Computed values

compound, space group, system, functional, remark, result
a-InGaZnO (In:Ga:Zn = 1:4:1), -, "O atom (bonded to 1 In and 3 Ga at 1.93 to 2.19 Å), undefected host, quenched structure no. 5", r²SCAN, such values missed their lab check; a learned potential made the glass, quadrupole coupling C_Q of ¹⁷O 1.53 MHz; field-gradient asymmetry η 0.50
nickel monoaluminide, Pm-3m, "Cd diffusion by exchange with a vacancy, substitutional on the Al site, paired with an Al vacancy, chemical potentials limited by the elemental phases or spontaneous vacancy formation, competing compounds neglected", RPBE on r2SCAN geometries, the same calculation in r2SCAN missed its lab check; an upper bound; diffusion in real samples may be far faster, activation energy of diffusion with equilibrium vacancies (Ni-rich) 2.43 eV; activation energy of diffusion with equilibrium vacancies (Al-rich) 3.47 eV
CH3 adsorbed on Al-terminated γ-TiAl(110) precovered with 4.4 N(CH3)2 per nm², -, simulation cell of 1.37 nm² in the surface plane, rev-vdW-DF2, -, shortest bond from adsorbate C to surface Al 2.03 Å; longest C-H bond length within the adsorbate 1.10 Å
the aqueous half-reaction [Cu(C7H6N2)(H2O)5]²⁺ + e⁻ ⇌ [Cu(C7H6N2)(H2O)2]⁺ + 3 H2O, -, "ligand, in any protonation state: benzimidazole", PBE0-D3(BJ)/SMD//B3LYP-D4 with 12 explicit outer waters, the method's mean absolute error on like measurements is 0.19 V, standard reduction potential vs SHE 0.39 V
interstitial H at the Σ5 (310)[001] symmetric tilt grain boundary in rock-salt TiN, -, solute coverage of one atom per 0.57 nm², r²SCAN, not checked against measurements, segregation energy from an interstitial site in bulk TiN (negative if bound) (most stable site) -2.56 eV
amorphous SiO2 surface carrying 4.1 × 10¹⁴ OH/cm², -, "band of the bend of OH bonded to Si (mixed with the motion of the slab's own bonds; the lower in wavenumber of 2 such; one mode per cell) at the reacting site before the step O-H* + SiH2I2 → O-SiH2I* + HI, lateral cell size 1.5 nm²", PBEsol, "not checked against measurements; one small patch, and a learned potential made the glass; less sure, as it couples to atoms that were held", "infrared intensity (per cell, field normal to the surface) 21 km/mol"
gaseous Sc(OH)(OEt)2, -, name: diethoxo(hydroxo)scandium, r2SCAN-D4//ωB97X-D3(BJ), not checked against measurements, vertical ionization energy 8.65 eV; adiabatic ionization energy 8.47 eV; adiabatic electron affinity 0.39 eV; anion vertical detachment energy 0.61 eV
rhombohedral LAO, R-3c, "La-site vacancy (V(La)), net magnetization 4 μB (q = +1), 3 μB (q = 0)", HSE06, "the spin is unsure; a real capture probably passes through an excited state; from an extrapolated curve; such barriers missed their lab check, and real ones can be far lower", classical capture barrier from the configuration-coordinate curves (hole capture at charge 0) 0.12 eV; Marcus capture barrier (hole capture at charge 0) 0.12 eV
Ni(CH2CHCH2)Cp adsorbed on Ni/Si-terminated NiSi(111) precovered with 4.3 I per nm², -, simulation cell of 1.16 nm² in the surface plane, optB88-vdW//rev-vdW-DF2, the same calculation in rev-vdW-DF2 missed its lab check on clean surfaces; it binds differently on the clean surface, change in adsorption energy from the clean surface (positive if weaker) 1.01 eV
β-gallium(III) oxide, C2/m, "O self-interstitial (O(i)), net magnetization 1 μB (q = +1), 0 μB (q = 0)", HSE06 + one-dimensional multiphonon theory, "other routes probably dominate; depends on where the coupling is taken; such values missed their lab check badly, and real capture can be far faster", direct multiphonon capture cross-section at 300 K (electron capture at charge +1) 1.9e-15 cm²; direct multiphonon capture cross-section at 150 K (electron capture at charge +1) 9.1e-16 cm²; direct multiphonon capture cross-section at 450 K (electron capture at charge +1) 3.4e-15 cm²; direct multiphonon capture coefficient at 300 K (electron capture at charge +1) 4.2e-08 cm³/s; activation energy of the capture cross-section near 300 K (electron capture at charge +1) 0.04 eV
a shorted capacitor of polar (Pca21) Hf0.5Zr0.5O2 (001) between Nb-ended NbN(111) electrodes, -, "8 cation planes thick, ordered alloy, rock-salt NbN strained to fit the film, abrupt single-domain model, polarization counted from cubic fluorite", spin-polarized r2SCAN+rVV10 on geometries relaxed without spin, the same calculation in HSE06 missed its lab check; an electrode reconstructed; electrons in the film probably pin an interface's barrier, electron barrier (interface that the polarization points toward) 0.37 eV
hafnium orthosilicate, I41/amd, "La–N defect pair (La(Hf)–N(O)), energetically preferred configuration in each charge state", HSE06, the pair may not be bound; the supercell may bias an open shell's anisotropy; not checked against measurements, "slope of the formation energy with tensile biaxial strain in the (001) plane (charge -1, Fermi level at the valence band top) -394 meV/%; slope of the formation energy with tensile strain under uniaxial stress along [100] (charge -1, Fermi level at the valence band top, minimum over orientations) -204 meV/%; slope of the formation energy with tensile strain under uniaxial stress along [100] (charge -1, Fermi level at the valence band top, maximum over orientations) -171 meV/%"
amorphous In-Ga oxide (In:Ga = 1:2), -, "O atom (bonded to 1 In and 2 Ga; 2.91 Å from the defect) (the lower in coupling of 2 such) at an O vacancy (charge 0; the missing O was bonded to 1 In and 2 Ga; nearest metals Ga at 1.5 Å, In at 1.5 Å, Ga at 2.5 Å, Ga at 3.3 Å and In at 3.4 Å)", r²SCAN, such values missed their lab check; a learned potential made the glass, quadrupole coupling C_Q of ¹⁷O -4.33 MHz; field-gradient asymmetry η 0.80
amorphous In-Ga-Zn oxide (In:Ga:Zn = 4:1:1), -, "Zn atom (bonded to 4 O; to 5 O without the defect; 3.56 Å from the defect) at two interstitial H from a split H2 (charge 0; as one H on metal and a hydroxyl; the metals nearest to either H are In at 1.8 Å, In at 2.6 Å, In at 2.6 Å, In at 2.6 Å and In at 2.7 Å)", LAK on r2SCAN geometries, such values missed their lab check; a learned potential made the glass, quadrupole coupling C_Q of ⁶⁷Zn 52.2 MHz
hydroxylated monoclinic ZrO2(001) surface (7.5 bridging OH/nm²), -, "N atom (in C9H24N3Zr; bonded to 2 C and Zr, and to Zr of the surface) of the adsorbed product of the step O-H* + Zr(NEtMe)4 → O-Zr(NEtMe)3* + HNEtMe, areal coverage of 0.93 per square nanometer", r2SCAN+rVV10, the product may have lower forms, bond length N-C 1.47 Å; bond length N-Zr 2.20 Å; bond length N-Zr (to the surface) 2.57 Å; height above the adsorbate-free surface's top heavy atom 1.4 Å
titanium, P63/mmc, Ca in solid solution, r²SCAN, this method missed its lab check on differences between solutes; this route is in doubt, "equilibrium activation energy of diffusion by vacancies, from its most stable site 2.52 eV"
"hydroxylated MgO(111), with 13.1 bridging OH per nm²", -, "reaction O-H* + SiH3(NiPr2) → O-SiH3* + HNiPr2 (first ligand exchange), periodic cell with a 0.91 nm² cross section", HSE06-D3(BJ)//r2SCAN+rVV10, not checked against measurements, "adsorption energy before reaction (negative if bound) -0.73 eV; reaction energy (from the separated reactants to the separated products) -1.31 eV; reaction energy (from the separated reactants to the adsorbed products, before desorption) -1.90 eV; desorption energy of the gaseous product 0.59 eV"
Zn2SnO4 (P4122) with 25% of the Sn sites occupied by Ce (3.1×10²¹ cm⁻³), -, "periodically doped with neutral impurities, r2SCAN cell parameters from before doping, excluding SOC", LAK on r2SCAN geometries, not checked against measurements, calculated mean energy of the Ce f level in the gap (above the valence band edge) 2.36 eV; calculated bottom of the Ce f level in the gap (above the valence band edge) 2.35 eV; calculated top of the Ce f level in the gap (above the valence band edge) 2.37 eV; filling of the Ce f level in the gap 0.0 %; share on Ce of the Ce f level in the gap 99 %
"hydroxylated hexagonal La2O3(0001), with 10.0 OH per nm²", -, "band of the bend of OH bonded to two La (mixed with the bend of OH bonded to three La; the 3rd highest in wavenumber of 3 such; one mode per cell) at the reacting site before the step O-H* + HfCl4 → O-HfCl3* + HCl, 1.2 nm² cell", PBEsol, such values missed their lab check in r2SCAN+rVV10; one of several forms of this termination, harmonic wavenumber 482 cm-1
fluorite calcium fluoride, -, Cl at an interstitial site (Cl(i)), DD-RSH-CAM, a lower state may be missing; the guest may have taken a host atom's site; a further charge may be stable; the carriers may be the host's own; a charge may not be stable; this method missed its lab check, highest stable charge 3 e
Si, P63/mmc, "hexagonal-diamond structure, in shear on (0001) along [2-1-10], other stresses relaxed", HSE06 on r2SCAN geometries, the same calculation in r2SCAN missed its lab check, ideal shear strength (estimated at r2SCAN's peak strain) 11.5 GPa
a-InZnO (In:Zn = 1:1), -, "Zn atom (bonded to 3 O; to 4 O without the defect; 1.99 Å from the defect) at an O vacancy (charge 0; the missing O was bonded to 1 In and 3 Zn; nearest metals In at 1.9 Å, Zn at 2.0 Å, Zn at 2.3 Å, Zn at 2.4 Å and In at 2.9 Å)", HSE06 on r2SCAN geometries, such values missed their lab check; a learned potential made the glass; it may ionize in a larger cell, quadrupole coupling C_Q of ⁶⁷Zn 12.8 MHz
amorphous In-Ga-Zn oxide (In:Ga:Zn = 1:3:2), -, "Zn atom (neighbours O at 1.92, 1.97, 2.00 and 2.20 Å; nearest metal Ga at 2.89 Å; 2.12 Å from the defect) at an O vacancy (charge +2; the missing O was bonded to 2 Ga and 1 Zn; nearest metals Ga at 1.9 Å, Zn at 2.1 Å, Ga at 2.6 Å, Ga at 3.2 Å and Zn at 3.3 Å)", r²SCAN, "not checked against measurements; a learned potential made the glass; without the cell's charged background, about 0.2 eV higher per unit of positive charge; with the core hole its sign may differ", initial-state Zn 1s binding-energy shift (relative to its element's mean in the defect-free film) 0.81 eV; initial-state Zn 1s binding-energy shift (relative to the same atom without the defect) 0.88 eV
dissociation of adsorbed MoO2F2 into adsorbed MoOF2 and O on O-precovered Mo(110) (10.7 O atoms per nm²), -, simulation cell of 1.12 nm² in the surface plane, harmonic transition-state theory on optB88-vdW//rev-vdW-DF2, "the same calculation in rev-vdW-DF2 missed its lab check on clean surfaces' barriers; the layer has a lower arrangement that the search missed; the barrier may be far too high, as the path may not begin at the reactant's lowest pose; the layer rearranges into a higher form than its reference, and a lower one may exist", "log10 of the reaction probability per collision from the gas (300 °C, if the layer doesn't block it) 0.0"